tetragonal ThZnGe2 [I4/mmm]
functional: r2SCAN meta-GGA
interband ε2 (0.5 eV): 73
interband ε2 (0.75 eV): 24
interband ε2 (1 eV): 24
interband ε2 (1.25 eV): 27
interband ε2 (1.5 eV): 25
interband ε2 (2 eV): 20

tetragonal Y2Pt4Al3Si [P-4m2]
functional: r2SCAN meta-GGA
interband ε2 (0.5 eV): 84
interband ε2 (0.75 eV): 57
interband ε2 (1 eV): 43
interband ε2 (1.25 eV): 30
interband ε2 (1.5 eV): 22
interband ε2 (2 eV): 12

orthorhombic Ni4SbAs [Imma]
functional: r2SCAN meta-GGA
interband ε2 (3 eV): 11
interband ε2 (5 eV): 10

tetragonal Hf2Ni4AlSi3 [P-4m2]
functional: r2SCAN meta-GGA
interband ε2 (0.5 eV): 50
interband ε2 (0.75 eV): 32
interband ε2 (1 eV): 28
interband ε2 (1.25 eV): 20
interband ε2 (1.5 eV): 16
interband ε2 (2 eV): 14